First-principles data

With PET-OMAD-S+D3(BJ) (machine-learned potential), we obtain for YPbPI₂ (space group P-6m2) a mean atomic volume of 38.9 A^3/atom.